At the DFT (r2SCAN) level, TaZr4C4(100) surface in I4/m (7.3 Å thick) shows a calculated band gap of 0.00 eV.

According to DFT (PBEsol), the (001) surface of Ti3Nb2C4 in C2/m (13.1 Å film) has a calculated band gap of 0.00 eV.

At the hybrid DFT (HSE06) level, ordered GaP0.2Sb0.8(100) surface in Imm2 (8.5 Å thick) shows a calculated band gap of 1.35 eV.

At the HISS level, Zn2AgLa(110) surface in Fm-3m (9.7 Å thick) shows a calculated band gap of 0.00 eV.

At the DFT (PBEsol) level, TlRbI2(11-20) surface in R3m (7.4 Å thick) shows a calculated band gap of 2.62 eV.

According to GLLB-SC, the (0001) surface of Bi2Se3 in R-3c (6.5 Å film) has a calculated band gap of 1.83 eV. In experiments on bulk Bi2Se3 (tetradymite, R-3m), the band gap is 0.27 eV (298 K).

According to hybrid DFT (HSE06), PdRu6Nb5(001) surface in Immm (6.4 Å thick) has a calculated band gap of 0.00 eV.

At the DFT (PBEsol) level, a (11-20)-cut slab of GaInTe (around 8 angstroms thick, outermost indium swapped out for yttrium) shows a calculated band gap of 0.00 eV.

At the hybrid DFT (HSE06) level, RhCu3 in I4/mmm shows a calculated band gap of 0.00 eV.

According to hybrid DFT (HSE06), Y8IrZn2 in C2/m has a calculated band gap of 0.00 eV.

At the HISS level, the (010) surface of In4GaPAs4 in Cm (8.4 Å film) shows a calculated band gap of 1.89 eV.

At the hybrid DFT (HSE06) level, the (001) surface of FeTi2O5 in Cmcm (5.0 Å film) shows a calculated band gap of 2.73 eV.

According to hybrid DFT (HSE06), a (100)-cut slab of SrO2 (strontium peroxide) (around 10 angstroms thick, outermost oxygen swapped out for selenium) has a calculated band gap of 2.66 eV.

According to hybrid DFT (HSE06), VCuRb2S4 in Fddd has a calculated band gap of 2.36 eV.

At the rVV10 level, a sheet of Ga4TeSeS2 in Pm (3 layers) shows a calculated band gap of 0.79 eV.

At the HISS level, AlCoRhRu in P3m1 shows a calculated band gap of 0.00 eV.

According to hybrid DFT (HSE06), Ga4N3P(11-20) surface in R3m (5.0 Å thick) has a calculated band gap of 1.67 eV.

According to hybrid DFT (HSE06), the (010) surface of Sc4AsTe4 in C2/m (6.0 Å film) has a calculated band gap of 0.00 eV.

At the N12 level, a 2D form of Ge6SnTe8 in R-3 (2-layer) shows a calculated band gap of 0.15 eV.

At the DFT (LDA) level, SnZr2(001) surface in Pnma (9.1 Å thick) shows a calculated band gap of 0.00 eV.

According to hybrid DFT (HSE06), AuAg2Pd5 in Cmmm has a calculated band gap of 0.00 eV.

At the DFT (r2SCAN) level, InPtSr(001) surface in P213 (14.0 Å thick) shows a calculated band gap of 0.00 eV.

At the DFT (PBEsol) level, the (100) surface of LaRhNiAl2 in P4/nmm (8.5 Å film) shows a calculated band gap of 0.00 eV.

At the hybrid DFT (HSE06) level, In5NiY3 in P-62m shows a calculated band gap of 0.00 eV.